| crystal | space group | functional | result |
|---|---|---|---|
| Mn2CrI6 | Pnnm | r2SCAN+U+rVV10 | crystallographic density Dx 5.05 g/cm3 |
| NaNbO2 | P-6m2 | r2SCAN | E_f -2.4 eV atom⁻¹ |
| AgCoF5 | P-1 | r2SCAN+U | largest atom-resolved magnetic moment 3.06 Bohr magnetons; spontaneous magnetization 0.00 T; energy by which FM order is favored over the best competing order -30 meV per magnetic atom |
| MgMn2Cl6 | P4_2/mnm | r2SCAN+U | net spin moment 0.0 μB per atom |